Simulation summary

* MoCu8 (I4/mmm): PET-MAD-S 1.6 (machine-learned potential) lowest optical phonon frequency at Γ (imaginary shown as negative) -70.34 1/cm
* Sb2Ga2SSe5 (Cm), +1.5% uniaxial strain along [001]: PET-MAD-S 1.6+D3(BJ) (machine-learned potential) V/N 24.3 Å³/atom
* Li7Cu (Pmmm): PET-OMat-S (machine-learned potential) (remark: doubtful: it relaxed to a cell whose proportions differ from the given one's by over 8%) V/N 17.5 Å³/atom
* MgScTi4Co6 (I4/mmm), 10 GPa: DFT-PBEsol density of states within about 0.4 eV of the Fermi energy 0.860 states/eV per atom, largest local magnetic moment (spin contribution) 0.000 μ_B
* Mg3Sc4Al (P4/mmm): DFT-PBEsol (remark: without LO-TO splitting) highest phonon wavenumber at q = 0 (without LO–TO splitting) 275 1/cm
* Nb6MoOs (Pmmm): DFT (r2SCAN) density of states within about 0.2 eV of the Fermi energy 0.631 states/eV per atom
* ordered Hg0.4Zn0.6Te (I-4m2), (001)-plane biaxial strain: +3%: DFT (r2SCAN) energy difference ΔE with respect to the unstrained lattice 8.531 meV per atom, average in-plane stress (tensile positive) 1.440 GPa
* Ti3V2 (R-3m): MACE-MPA-0 (machine-learned potential) VRH shear modulus G 32.31 GPa, VRH Young's modulus 87.80 GPa, c11 157.3 GPa, c12 76.29 GPa, c13 84.37 GPa, c33 130.4 GPa